DFT results

MACE-MPA-0 (machine-learned potential) run on Ni6BPb2 (P-62m, no. 189) finished: volume = 13.6 Å³/atom